First-principles data

| Formula | Symmetry | Functional | Remark | Formation energy [eV per atom] |
|---|---|---|---|---|
| Mg2HgZn2Se5 | R3m | r2SCAN | - | -0.95 |
| Al₂GaW | #139 | LDA | - | -0.08 |
| AsAuSi | #160 | LDA | doubtful: it includes the strain energy of another functional's geometry | 0.02 |
| L21 GeNi₂Zn | - | HSE06 | doubtful: it includes the strain energy of another functional's geometry | -0.28 |
| HfPd₂ | #139 | PBEsol | - | -0.80 |
| Br₆KV | #216 | vdW-DF3-opt1 | - | -1.20 |
| Cl₃Cu₂HgI | #1 | LDA | doubtful: it includes the strain energy of another functional's geometry | -0.58 |
| CdPtH6 | R-3 | SevenNet-l3i5 (machine-learned potential) | - | 0.08 |
| Al₂IrPt₂ | #164 | r²SCAN+rVV10 | - | -0.85 |
| SSe₂Sn₄Te | #12 | PBEsol | - | -0.40 |
| CLa₂ | #164 | HSE06 | doubtful: it includes the strain energy of another functional's geometry | -0.20 |
| BaCuP₃Si₂ | #11 | AM05 | - | -0.51 |
| H₃I₃Se₃Ti₂Zr | #8 | rVV10 | - | -0.89 |
| ScAsS2 | P1 | PBEsol | - | -1.22 |
| SnYZr | #129 | OFR2 | - | -0.69 |
| Ni₂Si₂Zr | #139 | LDA | doubtful: it includes the strain energy of another functional's geometry | -0.90 |
| AgSe₂Y | #12 | PBEsol | - | -1.21 |
| Mg₃Rh₄V | #123 | MS1 | - | -0.57 |
| Al₃GaW₄Zr₄ | #38 | PBEsol | - | -0.26 |
| AgAl₅Ga | #123 | LDA | doubtful: it includes the strain energy of another functional's geometry | 0.05 |
| Ag₃Ba₂In | #8 | r²SCAN+D3(BJ) | - | -0.31 |
| AsCsMg₂NaP | #44 | r2SCAN | - | -0.76 |
| NiSiZn | #47 | r2SCAN | - | -0.18 |
| Hf₂SeTe₃ | #8 | HSE06+D3(BJ) | doubtful: it includes the strain energy of another functional's geometry | -1.10 |
| Al₂Ga₄N₄PSb | #8 | PBEsol | - | -0.35 |
| SrYAu2Zn2 | P-3m1 | rSCAN | doubtful: it includes the strain energy of another functional's geometry | -0.67 |
| HfSe₂Te₂Ti | #156 | r²SCAN+D3(BJ) | - | -1.15 |
| Al₂InS₃ | #12 | r²SCAN+D4 | doubtful: it includes the strain energy of another functional's geometry | -0.91 |
| FTeY | #63 | r2SCAN | - | -2.92 |
| Ag₂CdS₂Se₂Sn | #6 | r²SCAN+rVV10 | - | -0.37 |
| Cd₂HgMgS₄ | #121 | PET-OMat-S (machine-learned potential) | - | -0.71 |
| In₂MnS₄Sn | #121 | LDA | doubtful: it includes the strain energy of another functional's geometry | -0.38 |